First-principles data

1. MeCpH adsorbed on Si-terminated ZrSi2(021) (axes c < a < b), MeCpH: 1-methylcyclopentadiene: rev-vdW-DF2 adsorption zero-point energy difference, adsorbed minus free state 0.02 eV, q_Bader(ads) -1.15 e, adsorbate-induced work function change, one adsorbate per 0.92 nm² -0.86 eV, highest-frequency harmonic mode of the adsorbate 3000 cm^-1
2. CH3Cl adsorbed on Al-terminated NiAl(100): rev-vdW-DF2 adsorption zero-point energy difference, adsorbed minus free state 0.02 eV, q_Bader(ads) -0.14 e, adsorbate-induced work function change, one adsorbate per 1.0 nm² -0.71 eV, highest-frequency harmonic mode of the adsorbate 3087 cm^-1
3. cyclo-CH2CH2CH2CH2CH2 adsorption structure on RuAl(110) with Al/Ru surface termination: rev-vdW-DF2 adsorption zero-point energy difference, adsorbed minus free state -0.05 eV, q_Bader(ads) -0.01 e, adsorbate-induced work function change, one adsorbate per 1.01 nm² -0.62 eV, highest-frequency harmonic mode of the adsorbate 3005 cm^-1
4. surface-bound SiBr3N(CH3)2 on (210)-oriented HfSi (silicon termination, axial lengths b < c < a): rev-vdW-DF2 adsorption zero-point energy difference, adsorbed minus free state 0 eV, q_Bader(ads) -0.13 e, adsorbate-induced work function change, one adsorbate per 1.07 nm² -0.54 eV, highest-frequency harmonic mode of the adsorbate 3033 cm^-1